First-principles data

MoNi₃ [Pm-3n] was studied in r2SCAN meta-GGA, where its theoretical E_gap (HOMO-LUMO) equals 0.000 eV.

Within HSE03, In₅PAs₄ [Imm2] is found to have a theoretical direct band gap of 0.429 eV.

Within r²SCAN+rVV10, a neutral titanium-on-palladium antisite (Ti_{Pd}) in Ti₂PdAl₈ [P4/mmm] (supercell size: 44 atoms) is found to have a density of states N(E) averaged over approximately EF ± 0.4 eV of 0.473 states/eV per atom.

Within HSE06 hybrid DFT, the (11-20) surface of BaCaAg₂Zn₂ [P-3m1] (7.0 Å thin film) is found to have a WF of 3.01 eV.

Within HSE06 hybrid DFT, a neutral tungsten monovacancy (V_{W}) (site 1 of 3) in NbW₃SSe₇ [Pm] (pure-element reservoirs, 24-atom supercell) (remark: doubtful: it includes the strain energy of another functional's geometry) is found to have a defect formation enthalpy ΔHf of 3.80 eV.

Within DFT (PBEsol), Ca₃Sn₂PbHg₃O₆Cl₆ [Cm] is found to have an electron effective mass m* of 0.73 mₑ.

Within DFT (PBEsol), a neutral zinc-on-tellurium antisite (Zn_{Te}) in Hg₂Zn₃Se₄Te [R3m] (supercell size: 40 atoms) is found to have a theoretical E_gap (HOMO-LUMO) of 0.000 eV.

Within vdW-DF2, NiSn [P6₃/mmc] (remark: doubtful: it includes the strain energy of another functional's geometry) is found to have an E_form of 0.09 eV per atom. Experimentally, NiSn (phase not stated) has a formation enthalpy of -62.7 kJ/mol (298 K).

The (100) surface of Rh₃Pt [I4/mmm] (7.6 Å thin film) was studied in vdW-DF-C09, where its density of states N(E) averaged over approximately EF ± 0.2 eV equals 1.785 states/eV per atom.

Within HSE06 hybrid DFT, a neutral nickel-on-zinc antisite (Ni_{Zn}) (next to 4 Fe and 8 Zn) in FeNiZn₂ [P4mm] (pure-element reservoirs, 32-atom supercell) (remark: doubtful: it includes the strain energy of another functional's geometry) is found to have a defect formation enthalpy ΔHf of -0.58 eV.

vanadium pentoxide [P2₁/c] was studied in HSE06+D3(BJ) (remark: doubtful), where its hole conductivity effective mass (directional harmonic mean) equals 2.197 mₑ.

The (001) surface of Rh₄Co [C2/m] (11.2 Å thin film) was studied in DFT (PBEsol), where its E_surf equals 2.71 J/m².